With GGA-PBEsol, we obtain for Ni<sub>4</sub>PtMnFe<sub>2</sub> (space group Pmm2, No. 25) (remark: not the ground state) a theoretical density of 10.72 g/cm^3, a mean NN distance of 2.486 Å, an a-axis lattice constant of 3.576 Å, a cell parameter along the b axis of 3.592 Å, a unit-cell edge length c of 7.190 Å and a mean distance d<sub>avg</sub> of the 12 nearest atoms from the Mn site of 2.557 Å.